When the (2 0 1) face of K3SbO3 (space group No. 198) is calculated with r²SCAN+rVV10, the surface formation energy is 0.5 J/m2. We ran r2SCAN meta-GGA on the (11-20) face of covellite copper monosulfide and found that its vacuum work function is 5.5 eV.